Computed values

PBEsol on r2SCAN geometries predicts that Ru_Zr substitutional defect in amorphous Zr41Si11N48 (average over sites) (remark: not checked against measurements; a learned potential made the glass; some hops don't start from their lowest state; some hops end in hardly any well; some hops differ from the host atom's; sites were chosen for an easy hop of the host's atom) has a vacancy-hop activation energy relative to Zr self-diffusion (migration barrier difference minus binding energy) of -0.84 eV.